[r2SCAN meta-GGA] zinc blende gallium arsenide (F-43m), complex formed by a gallium vacancy and a beryllium substitutional on gallium, total magnetic moment 0 μB for q = 0 and 1 μB for q = -1, metastable configuration at q = -1 (remark: the same atoms are lower as another defect; the spin is unsure; may be a broken-symmetry spin state; such values missed their lab check): 1D effective phonon energy ħΩ, charge 0, 0/-1 CCD = 9 meV, relaxation energy in charge state -1, from the equilibrium geometry of charge state 0 = 0.15 eV, Huang–Rhys factor in charge state -1, starting from the geometry of charge state 0 = 12, 1D effective phonon energy ħΩ, charge -1, 0/-1 CCD = 11 meV, 0 K emission peak width (FWHM) for capture of a CBM electron by the 0 charge state = 0.07 eV
[r2SCAN meta-GGA] monoclinic HfO2 (P21/c), N on O's site next to Ta on Hf's site, on the O site with 3 Hf neighbours at a mean 2.08 Å, net spin 1 μB at charge +3 and 0 μB at charge +2, in a metastable form at charge +3 (remark: one charge is never the lowest (negative U); the pair isn't bound at some charges; such values missed their lab check): 1D effective phonon energy ħΩ, charge +3, +3/+2 CCD = 33 meV, relaxation energy in charge state +2, from the equilibrium geometry of charge state +3 = 1.22 eV, Huang–Rhys factor in charge state +2, starting from the geometry of charge state +3 = 31, 1D effective phonon energy ħΩ, charge +2, +3/+2 CCD = 34 meV, 0 K emission peak width (FWHM) for capture of a CBM electron by the +3 charge state = 0.55 eV